Computed values

Task: estimate the HSE06-D3(BJ)//r2SCAN+rVV10 result for the etch step *Zr + *OH + HF(g) + NH3(g) → *Zr-F + H2O(g) + NH3(g) (HF turning OH into H2O, with NH3 as the proton's relay) on hydroxylated (001) surface of monoclinic ZrO$_{2}$, with bridging OH at 7.5 nm⁻² (1.07 nm² surface cell) (remark: not checked against measurements; a better way to the gas may need less; the product is barely a minimum).
Answer: ΔE$_{des}$ for removal of both gas-phase products 1.84 eV